First-principles data

crystal; symmetry; system; theory; remark; result
CdGa4Bi4Te; R3m; +1.5% biaxial strain in the (11-20) plane; PET-OMat-S+D3(BJ) (machine-learned potential); -; volume 33.5 Å³ per atom
TaY3N4; #65; -; PET-OMAD-S (machine-learned potential); without LO-TO splitting; highest-frequency Γ mode without LO–TO splitting 599 cm⁻¹
ZnPbSeTe; #9; -; GGA-PBEsol; -; "density 7.011 g/cm³; average nearest-neighbor distance ⟨dNN⟩ 2.595 Å; unit cell dimension a 8.733 Å; lattice parameter b 10.88 Å; c-axis lattice parameter 6.434 Å; interaxial angle β in the conventional cell 132.1 degrees"
FeCaOS; #4; +2.4% biaxial strain in the (100) plane; HSE; -; "unit cell dimension a 3.720 Å; lattice parameter b 5.903 Å; c-axis lattice parameter 7.003 Å; density 3.242 g/cm³; average nearest-neighbor distance ⟨dNN⟩ 2.157 Å; minimum first-shell distance around Ca 2.313 Å"